DFT results

According to PBEsol, Co5Ni2SiGe3 in P-6m2 (at 6 GPa) has a net magnetic moment μ of 0.18 μ_B/atom.
At the r2SCAN level, NaInV2O6 in C2/c shows a net magnetic moment μ of 0.00 μ_B/atom.